Computed values

formula; space group; system; theory; result
Cu3Au-type MnPd₃; -; (111) surface, 6.7 Å thick film; PBEsol; "nearest-neighbor distance averaged over all atoms 2.696 Å; slab thickness between the outermost nuclei 4.448 Å; minimum distance between any two atoms 2.688 Å"
Zn₅SeTe₄; I-4m2; (100) surface, 8.5 Å thick film; HSE06; "nearest-neighbor distance averaged over all atoms 2.557 Å; slab thickness between the outermost nuclei 7.096 Å; minimum distance between any two atoms 2.414 Å"
LaGa3; C2/m; (001) surface, 6.9 Å film; r2SCAN; "nearest-neighbor distance averaged over all atoms 2.767 Å; slab thickness between the outermost nuclei 5.767 Å; minimum distance between any two atoms 2.588 Å"
Mg₃CuAl₃Ge₂; P-62m; (10-10) surface, 17.4 Å thick film; r2SCAN; "nearest-neighbor distance averaged over all atoms 2.607 Å; slab thickness between the outermost nuclei 15.91 Å; minimum distance between any two atoms 2.554 Å"
Au2Cu3In; P-62m; (10-10) surface, 12.7 Å film; r2SCAN; "nearest-neighbor distance averaged over all atoms 2.547 Å; slab thickness between the outermost nuclei 12.05 Å; minimum distance between any two atoms 2.394 Å"
Pd2P; Fm-3m; (111) surface, 13.0 Å film; r2SCAN; "nearest-neighbor distance averaged over all atoms 2.430 Å; slab thickness between the outermost nuclei 10.97 Å; minimum distance between any two atoms 2.395 Å"
Sc3Zn4Si2; P-62m; (10-10) surface, 5.6 Å film; r2SCAN; "nearest-neighbor distance averaged over all atoms 2.585 Å; slab thickness between the outermost nuclei 4.561 Å; minimum distance between any two atoms 2.509 Å"
UPt; R-3m; (11-20) surface, 7.1 Å thick film; PBEsol; "nearest-neighbor distance averaged over all atoms 2.745 Å; slab thickness between the outermost nuclei 5.664 Å; minimum distance between any two atoms 2.646 Å"
Ta₃Mo₄Cr; P4/mmm; (110) surface, 6.7 Å thick film; r2SCAN; "nearest-neighbor distance averaged over all atoms 2.653 Å; slab thickness between the outermost nuclei 4.516 Å; minimum distance between any two atoms 2.443 Å"
Fe4Ir; I4/m; (110) surface, 4.6 Å film; PBEsol; "nearest-neighbor distance averaged over all atoms 2.389 Å; slab thickness between the outermost nuclei 3.641 Å; minimum distance between any two atoms 2.359 Å"
RbCl₂F; P4/mmm; (110) surface, 14.0 Å thick film; HSE06; "nearest-neighbor distance averaged over all atoms 2.331 Å; slab thickness between the outermost nuclei 11.53 Å; minimum distance between any two atoms 2.029 Å"
KBS₂; R-3c; (10-11) surface, 10.7 Å thick film; HSE06; "nearest-neighbor distance averaged over all atoms 2.128 Å; slab thickness between the outermost nuclei 10.42 Å; minimum distance between any two atoms 1.742 Å"
Ga₃P₂As; C2/m; (100) surface, 11.8 Å thick film; r2SCAN; "nearest-neighbor distance averaged over all atoms 2.348 Å; slab thickness between the outermost nuclei 10.41 Å; minimum distance between any two atoms 2.215 Å"
Y₄ScCu₅; P4/mmm; (110) surface, 7.2 Å thick film; r2SCAN; "nearest-neighbor distance averaged over all atoms 2.830 Å; slab thickness between the outermost nuclei 4.950 Å; minimum distance between any two atoms 2.625 Å"
TiPdAu₂; Pmmn; (100) surface, 9.4 Å thick film; r2SCAN; "nearest-neighbor distance averaged over all atoms 2.677 Å; slab thickness between the outermost nuclei 7.234 Å; minimum distance between any two atoms 2.607 Å"
ZrCoSi₃; Cmmm; (100) surface, 3.8 Å thick film; r2SCAN; "nearest-neighbor distance averaged over all atoms 2.433 Å; slab thickness between the outermost nuclei 3.134 Å; minimum distance between any two atoms 2.331 Å"
Sc₄TiN₅; I4/mmm; (110) surface, 6.6 Å thick film; r2SCAN; "nearest-neighbor distance averaged over all atoms 2.151 Å; slab thickness between the outermost nuclei 4.443 Å; minimum distance between any two atoms 1.980 Å"
VNi2Ga; P4/mmm; (110) surface, 7.4 Å film; r2SCAN; "nearest-neighbor distance averaged over all atoms 2.415 Å; slab thickness between the outermost nuclei 6.213 Å; minimum distance between any two atoms 2.349 Å"
KAsF₆; C2/m; (001) surface, 8.4 Å thick film; HSE06; "nearest-neighbor distance averaged over all atoms 1.854 Å; slab thickness between the outermost nuclei 6.308 Å; minimum distance between any two atoms 1.717 Å"
KGeNO; Pca2₁; (100) surface, 5.7 Å thick film; HSE06; "nearest-neighbor distance averaged over all atoms 1.963 Å; slab thickness between the outermost nuclei 5.266 Å; minimum distance between any two atoms 1.700 Å"
Sc₂NiAl₄Si₂; -; (001) thin film, film thickness ~9 Å, plane indexed on the ordered lattice, Hf replacing the outermost Sc atoms; PBEsol; "nearest-neighbor distance averaged over all atoms 2.570 Å; distance between the outermost atomic planes 6.744 Å; distance from a substituted site to the nearest host atom in the film 2.786 Å"
Mg2CdZnO4; I-42m; (100) surface, 7.1 Å film; r2SCAN; "nearest-neighbor distance averaged over all atoms 1.924 Å; slab thickness between the outermost nuclei 6.757 Å; minimum distance between any two atoms 1.841 Å"
CoSi; P2₁/c; (010) surface, 8.7 Å thick film; r2SCAN; "nearest-neighbor distance averaged over all atoms 2.267 Å; slab thickness between the outermost nuclei 7.262 Å; minimum distance between any two atoms 2.225 Å"
Mn₂FeB₂; P4/mbm; (101) surface, 5.1 Å thick film; PBEsol; "nearest-neighbor distance averaged over all atoms 1.960 Å; slab thickness between the outermost nuclei 4.587 Å; minimum distance between any two atoms 1.771 Å"
In₄SnTe₅; I4/mmm; (100) surface, 6.6 Å thick film; r2SCAN; "nearest-neighbor distance averaged over all atoms 3.005 Å; slab thickness between the outermost nuclei 4.689 Å; minimum distance between any two atoms 2.915 Å"
YRhNiB₂C; I-4m2; (100) surface, 3.6 Å thick film; r2SCAN; "nearest-neighbor distance averaged over all atoms 1.810 Å; slab thickness between the outermost nuclei 2.051 Å; minimum distance between any two atoms 1.475 Å"
SnSi₃C; Imm2; (010) surface, 7.5 Å thick film; r2SCAN; "nearest-neighbor distance averaged over all atoms 2.205 Å; slab thickness between the outermost nuclei 6.905 Å; minimum distance between any two atoms 1.950 Å"
Li₈Pb₃; C2/m; (110) surface, 4.0 Å thick film; r2SCAN; "nearest-neighbor distance averaged over all atoms 2.825 Å; slab thickness between the outermost nuclei 3.837 Å; minimum distance between any two atoms 2.658 Å"
MgSc₃Ir₂; P4/mmm; (110) surface, 4.4 Å thick film; r2SCAN; "nearest-neighbor distance averaged over all atoms 2.685 Å; slab thickness between the outermost nuclei 2.410 Å; minimum distance between any two atoms 2.604 Å"
ScTi₃In₃; P6₃/m; (0001) surface, 7.0 Å thick film; r2SCAN; "nearest-neighbor distance averaged over all atoms 2.881 Å; slab thickness between the outermost nuclei 5.073 Å; minimum distance between any two atoms 2.808 Å"
In₄Sn₅; C2/m; (010) surface, 9.6 Å thick film; r2SCAN; "nearest-neighbor distance averaged over all atoms 3.134 Å; slab thickness between the outermost nuclei 7.469 Å; minimum distance between any two atoms 3.073 Å"
AlSb; Cm; (010) surface, 9.6 Å thick film; PBEsol; "nearest-neighbor distance averaged over all atoms 2.695 Å; slab thickness between the outermost nuclei 10.30 Å; minimum distance between any two atoms 2.600 Å"